| formula | space group | case | theory | remark | result |
|---|---|---|---|---|---|
| Hf4TiS2Se8 | P3m1 | - | r²SCAN+D3(BJ) | - | density of states within about 0.4 eV of the Fermi level 0.085 states/eV per atom |
| tetragonal sodium sulfide (NaS2) | I-42d, tetragonal | (110) surface, 10.3 Å film | HSE06@PBE | - | calculated smallest direct gap 2.924 eV |
| tetragonal scandium indium nitride (ScInN2) | P4/mmm, tetragonal | (110) surface, 9.1 Å film | DFT (LDA) | doubtful: it includes the strain energy of another functional's geometry | surface energy 1.25 J/m2 |
| monoclinic CuGaSeTe | Cc, monoclinic | - | PET-OMAD-S (machine-learned potential) | - | bulk modulus 59 GPa |
| orthorhombic Cd2SeS(100) surface | Pmn2_1, orthorhombic | 8.6 Å film | DFT-r2SCAN | - | surface energy 0.39 J/m2 |
| triclinic Zr4Se3S5 | P1, triclinic | - | DFT-HSE06 | - | calculated band gap 1.33 eV |
| trigonal indium gallium nitride (InGaN2) | P3m1, trigonal | neutral missing N atom (next to 3 Ga and 1 In), 36-atom cell, from the pure elements | DFT-PBE | doubtful: it includes the strain energy of another functional's geometry | formation energy 2.33 eV |
| orthorhombic titanium tantalum silicide (TiTaSi4) | Amm2, orthorhombic | (010) surface, 3.6 Å film | DFT-PBE | - | surface energy 1.97 J/m2 |
| Co4HfZrSi4 | Cmmm | - | DFT-PBEsol | - | density of states within about 0.4 eV of the Fermi level 0.587 states/eV per atom |
| GeTe | - | slab model of the (11-20) surface, about 13 Å thick, with Cd for the outermost Ge | PBE0@PBE | - | electron affinity 3.81 eV |
| beta-PtI2 | P21/c | (010) surface, 12.8 Å film | DFT-PBE | doubtful: it includes the strain energy of another functional's geometry | surface energy 0.39 J/m2 |
| orthorhombic FeCu5PtNi intermetallic | Amm2, orthorhombic | - | DFT-r2SCAN | - | volume 12.1 Å³/atom |